{"formula": "amorphous Ga-Zn mixed oxide with a molar Ga-to-Zn ratio of 1:2", "case": "O atom (bonded to 1 Ga and 3 Zn; 2.58 Å from the defect) at an O vacancy with one H 3.9 Å away (charge -1; as H on metal; the missing O was bonded to 4 Zn; the metals nearest to the vacant site are Zn at 1.6 Å, Zn at 1.8 Å, Zn at 1.9 Å, Zn at 2.1 Å and Zn at 2.9 Å)", "xc": "LAK on r2SCAN geometries", "remark": "such values missed their lab check; a learned potential made the glass; it may ionize in a larger cell; metals trap two of the electrons, and in HSE06 such forms are almost never as stable as charge +1", "¹⁷O quadrupolar coupling constant C_Q [MHz]": -3.20}
{"formula": "amorphous Ga-Zn mixed oxide with a molar Ga-to-Zn ratio of 2:1", "case": "Ga atom (bonded to 4 O; 3.43 Å from the defect) at an O vacancy (charge 0; the missing O was bonded to 3 Ga; nearest metals Ga at 1.4 Å, Ga at 1.5 Å, Ga at 2.8 Å, Ga at 3.4 Å and Ga at 3.6 Å)", "xc": "r²SCAN", "remark": "such values missed their lab check; a learned potential made the glass; includes a lasting rearrangement of the glass", "⁷¹Ga QCC (C_Q) [MHz]": -20.4, "electric field gradient asymmetry parameter": 0.28}